Calculated properties

Crystal  Symmetry  Theory  Remark  Formation energy [eV per atom]
orthorhombic AgGaSeTe  Fmmm  PBE  doubtful: it includes the strain energy of another functional's geometry  -0.2